Simulation summary

Crystal  Space group  Functional  Result
Sc3AsO7  C2221  r²SCAN shifted to the HSE06 gap  long-wavelength refractive index 2.01; ε∞ 4.06; RI at 589 nm 2.05; long-wavelength Δn 0.007; optical birefringence at 589 nm 0.007; νd 41
Zr3Pt12Ga  P4/mmm  r²SCAN  density of states at the Fermi energy 0.29 per eV per atom